DFT results

Formula & Space group & Case & experiment & Theory & Result \\
\hline
cristobalite-like GeSe₂ & #122 & Ta-on-Ge substitution (Ta_{Ge}), 1 out of 10 & undoped GeSe2 (amorphous): optical gap = 2.2 eV (optical absorption) & HSE06 & theoretical widest gap near the Fermi level 0.929 eV; theoretical gap between filled and empty levels 0.785 eV; net spin moment of the cell 1 μB; largest spin moment on one atom 0.528 μB \\
wurtzite BeO & - & Co-on-Be substitution (Co_{Be}), 1 out of 36 & undoped BeO (P63mc): band gap = 10.6 eV & PBEsol & theoretical widest gap near the Fermi level 2.892 eV; theoretical gap between filled and empty levels 1.298 eV \\